Simulation summary

We ran r²SCAN+U on Ba₂CeCrO₆ (I4/mmm) and found that its formation energy is -3.03 eV per atom.
When Fr₂CaSnCl₆ (Fm3̄m) is calculated with r²SCAN+rVV10, the formation energy is -2.16 eV per atom.